Calculated properties

We ran GGA-PBEsol on N diffusion along the coincidence interface of Mo(110) with Ti-terminated TiN(111) (14:13 coincidence cell, rotation angle 0.8°, TiN strained by 0.2% and -2.7%) (remark: the same calculation in r2SCAN missed its lab check; an idealized interface) and found that its energy of the substitutional N above the most stable state of N there is 2.70 eV and its energy of the interstitial N above the most stable state of N there is 0.00 eV.
When N diffusion along the coincidence interface of Cu(111) with Ti(0001) (matched at 4:3 surface cells, rotated by 30°, Ti strained by -0.6% and -0.6%) is calculated with GGA-PBEsol (remark: the same calculation in r2SCAN missed its lab check; an idealized interface; metastable, as the host can rebuild around the defect), the energy of the substitutional N above the most stable state of N there is 0.90 eV.